{"compound": "Ga7AlSb8", "space_group": "Amm2", "method": "r²SCAN", "computed max. energy gap near EF [eV]": 0.442, "computed E_gap (HOMO-LUMO) [eV]": 0.442}
{"compound": "Mg3BN3", "space_group": "P4/mmm", "method": "PBEsol0", "computed max. energy gap near EF [eV]": 1.863, "computed E_gap (HOMO-LUMO) [eV]": 1.863}
{"compound": "Zn3Si3WO12", "space_group": "R3", "system": "Ga substituting for Si (Ga_Si), 1 in 6", "method": "HSE06", "computed max. energy gap near EF [eV]": 2.872, "computed E_gap (HOMO-LUMO) [eV]": 2.872, "total magnetic moment per cell [Bohr magnetons]": 1, "maximum atom-resolved spin moment [Bohr magnetons]": 0.612}
{"compound": "BeSe", "space_group": "P4/nmm", "system": "P substituting for Se (P_Se), 1 in 16", "method": "HSE06+D3(BJ)", "computed max. energy gap near EF [eV]": 2.995, "computed E_gap (HOMO-LUMO) [eV]": 0.000, "measured": "undoped BeSe (F-43m): band gap = 4.2 eV"}
{"compound": "KTlCl2", "space_group": "P4/mmm", "system": "neutral missing Cl atom (v_Cl), 32-atom cell", "method": "SCAN+rVV10", "computed max. energy gap near EF [eV]": 2.432, "computed E_gap (HOMO-LUMO) [eV]": 0.000}
{"compound": "Cd2HgZnTe4", "space_group": "P-42m", "system": "In substituting for Zn (In_Zn), 1 in 4", "method": "r²SCAN", "computed max. energy gap near EF [eV]": 0.588, "computed E_gap (HOMO-LUMO) [eV]": 0.000}
{"compound": "beta-TeI", "space_group": "C2/m", "system": "Se substituting for Te (Se_Te) (5-fold site), 1 in 12", "method": "HSE06+D3(BJ)", "computed max. energy gap near EF [eV]": 1.319, "computed E_gap (HOMO-LUMO) [eV]": 1.319, "measured": "undoped TeI (β, C2/m): band gap = 0.78 eV (single crystal, thermal gap from conductivity, electrical conductivity vs temperature)"}
{"compound": "Zn2SiO4-II", "system": "As substituting for Zn (As_Zn), 1 in 8", "method": "r²SCAN", "remark": "doubtful: the cell isn't fully relaxed", "computed max. energy gap near EF [eV]": 1.630, "computed E_gap (HOMO-LUMO) [eV]": 1.262, "measured": "undoped Zn2SiO4 (willemite, R-3): band gap = 5.4 eV"}
{"compound": "In2Ga6P3As5", "space_group": "P1", "system": "neutral In on the Ga site (In_Ga) (site 3 of 6), 32-atom cell", "method": "r²SCAN", "computed max. energy gap near EF [eV]": 0.976, "computed E_gap (HOMO-LUMO) [eV]": 0.976}
{"compound": "Sn2GeSi", "space_group": "I-42d", "system": "neutral Ge-on-Sn antisite, 32-atom cell", "method": "HSE06", "computed max. energy gap near EF [eV]": 0.469, "computed E_gap (HOMO-LUMO) [eV]": 0.469}
{"compound": "SiWO5", "space_group": "C2/c", "system": "B substituting for Si (B_Si), 1 in 4", "method": "RS-DDH", "remark": "doubtful: a hybrid seldom loses a moment, so this one has probably kept a false state from its start", "computed max. energy gap near EF [eV]": 3.759, "computed E_gap (HOMO-LUMO) [eV]": 0.000, "total magnetic moment per cell [Bohr magnetons]": 0.000, "maximum atom-resolved spin moment [Bohr magnetons]": 0.000}
{"compound": "BaMnS2O8", "space_group": "P321", "system": "neutral Mn-on-S antisite, 36-atom cell", "method": "r²SCAN", "computed max. energy gap near EF [eV]": 1.718, "computed E_gap (HOMO-LUMO) [eV]": 0.000}
{"compound": "W2STe3", "space_group": "P-3m1", "system": "Mo substituting for W (Mo_W) (next to 6 Te), 1 in 12", "method": "B3PW91", "remark": "doubtful", "computed max. energy gap near EF [eV]": 0.996, "computed E_gap (HOMO-LUMO) [eV]": 0.996}
{"compound": "SrH4O2I2", "space_group": "C2/m", "method": "r²SCAN+rVV10", "computed max. energy gap near EF [eV]": 4.677, "computed E_gap (HOMO-LUMO) [eV]": 4.677}
{"compound": "Cs2RbOCl", "space_group": "Cmcm", "method": "HSE06+SOC", "computed max. energy gap near EF [eV]": 2.300, "computed E_gap (HOMO-LUMO) [eV]": 2.300}
{"compound": "Cs2KMoF6", "space_group": "Fm-3m", "system": "neutral missing F atom (v_F), 30-atom cell", "method": "DD-PBE0", "computed max. energy gap near EF [eV]": 3.963, "computed E_gap (HOMO-LUMO) [eV]": 3.963, "total magnetic moment per cell [Bohr magnetons]": 10, "maximum atom-resolved spin moment [Bohr magnetons]": 2.281}
{"compound": "GaAl2PSb2", "space_group": "P1", "system": "Se substituting for Sb (Se_Sb) (site 2 of 4), 1 in 8", "method": "HSE06", "computed max. energy gap near EF [eV]": 1.075, "computed E_gap (HOMO-LUMO) [eV]": 0.000}
{"compound": "Al2O3", "space_group": "Pm", "system": "Cl substituting for O (Cl_O) (site 8 of 9), 1 in 18", "method": "HSE06", "computed max. energy gap near EF [eV]": 3.926, "computed E_gap (HOMO-LUMO) [eV]": 1.521, "total magnetic moment per cell [Bohr magnetons]": 1, "maximum atom-resolved spin moment [Bohr magnetons]": 0.112, "measured": "undoped Al2O3 (hR10, R-3c): band gap = 8.7 eV (ceramic, >99% purity)"}
{"compound": "Cu2CdSnTe4", "space_group": "I-42m", "system": "Sb substituting for Cd (Sb_Cd), 1 in 5", "method": "HSE06", "computed max. energy gap near EF [eV]": 0.963, "computed E_gap (HOMO-LUMO) [eV]": 0.000}
{"compound": "Rb4Au2O", "space_group": "C2/m", "method": "r²SCAN", "computed max. energy gap near EF [eV]": 0.800, "computed E_gap (HOMO-LUMO) [eV]": 0.800}
{"compound": "Ga4AlP2As3", "space_group": "Imm2", "system": "neutral P on the Ga site (P_Ga) (site 4 of 4), 50-atom cell", "method": "vdW-DF3-opt2", "computed max. energy gap near EF [eV]": 0.323, "computed E_gap (HOMO-LUMO) [eV]": 0.237}
{"compound": "InGaSSe", "space_group": "P2/m", "method": "HSE06", "computed max. energy gap near EF [eV]": 2.045, "computed E_gap (HOMO-LUMO) [eV]": 2.045}
{"compound": "Na3InP2O8", "space_group": "C2/m", "system": "neutral He interstitial, 42-atom cell", "method": "DD-RSH-CAM", "computed max. energy gap near EF [eV]": 8.279, "computed E_gap (HOMO-LUMO) [eV]": 8.279}
{"compound": "Ba2CuWO6", "space_group": "I4/mmm", "system": "neutral F in an interstitial position (F_i), 30-atom cell", "method": "HISS", "remark": "doubtful", "computed max. energy gap near EF [eV]": 0.666}